Simulation summary

[r2SCAN + T-matrix and Boltzmann transport] beta-silicon nitride, Mg_Si center, charge q = 0, 2S = 2, n_def = 1×10²⁰ cm⁻³, direction-averaged (remark: this method missed its lab check; leaves out scattering by the defect's spin or reorientation; this method makes the pure crystal's conductivity far too high; the force constants are rough; sensitive to a small gap between the defect's levels): increase in thermal resistivity at 300 K = 8.1 m K/kW